Calculated properties

| crystal | symmetry | case | functional | remark | formation energy [eV] |
|---|---|---|---|---|---|
| Al1 Ga1 In2 O6 | R3, rhombohedral | neutral gallium-on-indium antisite (site 1 of 2), 40-atom supercell, referenced to the pure elements | SevenNet-l3i5 (machine-learned potential) | - | -0.41 |
| Ge1 In2 Te4 | - | neutral indium-on-germanium antisite in a sheet, 28-atom supercell, referenced to the pure elements | r2SCAN | doubtful: the cell's symmetry or starting geometry may have kept it from a lower structure | -0.91 |
| hexagonal perovskite RbNiCl3 | - | neutral rubidium vacancy, 30-atom supercell, referenced to the pure elements | PBE | - | 3.98 |
| Ga3PO7 | R3m | neutral Ga vacancy, 33-atom cell, from the pure elements | SevenNet-l3i5 (machine-learned potential) | - | 9.52 |
| beta-Si3N4 | P63/m | neutral Si interstitial, 28-atom cell, Si-rich | LDA | doubtful: it includes the strain energy of another functional's geometry | 5.94 |
| Al5 As4 Ga1 Sb2 | P1, triclinic | neutral arsenic-on-aluminum antisite (site 3 of 5), 24-atom supercell, referenced to the pure elements | PET-OMAD-S (machine-learned potential) | - | 1.99 |
| Mo1 S4 W1 | P-3m1, trigonal | neutral sulfur self-interstitial, 48-atom supercell, referenced to the pure elements | SevenNet-l3i5 (machine-learned potential) | doubtful: it includes the strain energy of another functional's geometry | 3.53 |
| Ge1 Mg2 O6 Ti1 | R3, rhombohedral | neutral magnesium-on-germanium antisite, 40-atom supercell, referenced to the pure elements | LDA | doubtful: it includes the strain energy of another functional's geometry | 2.74 |
| Ge1 O8 Si3 | Immm, orthorhombic | neutral silicon vacancy (site 1 of 2), 36-atom supercell, referenced to the pure elements | MACE-MPA-0 (machine-learned potential) | - | 13.24 |
| Cd1 Mg6 O8 Zn1 | P4/mmm, tetragonal | neutral magnesium vacancy (site 3 of 3), 32-atom supercell, referenced to the pure elements | PBEsol | - | 6.50 |
| Pd5 Pt1 Si3 | Amm2, orthorhombic | neutral palladium vacancy (site 2 of 3), 36-atom supercell, referenced to the pure elements | PBE | - | 1.43 |
| Mg4 P2 Se1 | P4/mmm, tetragonal | neutral phosphorus-on-selenium antisite, 28-atom supercell, referenced to the pure elements | PBE | - | 1.71 |
| Mo1 Se4 Ta1 | - | neutral selenium vacancy (next to 2 Mo and 1 Ta) in a sheet, 36-atom supercell, referenced to the pure elements | PET-MAD-S 1.6 (machine-learned potential) | - | 3.13 |
| α-Mg3Sb2 | - | neutral antimony vacancy, in-plane strain: -1.5% biaxial, plane: (0001), cell size: 45 atoms, μ_Mg at the Mg-rich limit | PBEsol | doubtful | 1.05 |
| WMoS2Te2 | P3m1 | neutral Mo vacancy (next to 3 S and 3 Te), 36-atom cell, from the pure elements | SevenNet-0 (machine-learned potential) | doubtful: it includes the strain energy of another functional's geometry | 2.37 |
| Ag4 Br3 Cl1 | Pm-3m, cubic | neutral hydrogen interstitial defect, 32-atom supercell, referenced to the pure elements | r2SCAN | - | 1.74 |
| CsCl-type CsI | Pm-3m | neutral I vacancy, 32-atom cell, Cs-rich | SevenNet-l3i5+D3(BJ) (machine-learned potential) | - | -1.46 |
| Ga1 In2 Sb3 | P3m1, trigonal | neutral indium vacancy (site 2 of 2), 24-atom supercell, referenced to the pure elements | vdW-DF-C09 | doubtful: it includes the strain energy of another functional's geometry | 2.04 |
| Fe1 Te4 V1 | P-6m2, hexagonal | neutral tellurium vacancy (next to 3 V), 24-atom supercell, referenced to the pure elements | rev-vdW-DF2 | - | 1.63 |
| B1 N1 | P-6m2, hexagonal | neutral nitrogen vacancy (site 2 of 2), B-rich limit, 36-atom supercell | rev-vdW-DF2 | - | 5.32 |
| γ-CuTi-type ZrAg | - | neutral zirconium vacancy, Zr-rich limit, 32-atom supercell | PET-OMAD-S (machine-learned potential) | - | 2.86 |
| AlGa3PAs2Sb | P1 | neutral P vacancy, 32-atom cell, from the pure elements | r2SCAN+D3(BJ)-ATM | doubtful: it includes the strain energy of another functional's geometry | 3.82 |
| delafossite LaCuO2 | R-3m | neutral Cu vacancy, 32-atom cell, from the pure elements | PBE | - | 1.44 |
| Ag4 Bi2 Ca1 | R-3m, rhombohedral | neutral calcium-on-bismuth antisite, 28-atom supercell, referenced to the pure elements | PET-MAD-S 1.6 (machine-learned potential) | - | 0.61 |
| Ge1 Si4 Sn1 | P21, monoclinic | neutral tin vacancy, 24-atom supercell, referenced to the pure elements | r2SCAN | - | 3.49 |
| Al2 Bi1 Sb1 | P-4m2, tetragonal | neutral aluminum vacancy, 32-atom supercell, referenced to the pure elements | RPBE | doubtful: it includes the strain energy of another functional's geometry | 0.60 |
| HfSiC2 | P3m1 | neutral Si-on-C antisite (next to 1 Hf and 3 Si), 32-atom cell, from the pure elements | SCAN | doubtful: it includes the strain energy of another functional's geometry | 1.63 |
| InGa2P3 | I-4m2 | neutral Ga vacancy, 30-atom cell, from the pure elements | r2SCAN+D3(BJ) | doubtful: it includes the strain energy of another functional's geometry | 5.04 |
| S1 Se3 W2 | P3m1, trigonal | neutral lithium interstitial defect, 24-atom supercell, referenced to the pure elements | rev-vdW-DF2 | doubtful: it includes the strain energy of another functional's geometry | -0.04 |
| N2 Sc1 Y1 | P4/mmm, tetragonal | neutral nitrogen vacancy (next to 4 Sc and 2 Y), 32-atom supercell, referenced to the pure elements | PBEsol | - | 3.21 |
| Nb1 O4 Zr1 | P-4m2, tetragonal | neutral zirconium self-interstitial, 24-atom supercell, referenced to the pure elements | PBE | doubtful: it includes the strain energy of another functional's geometry | 1.33 |
| MgSiP2O8 | Amm2 | neutral P vacancy (site 2 of 2), 24-atom cell, from the pure elements | PBEsol | - | 12.86 |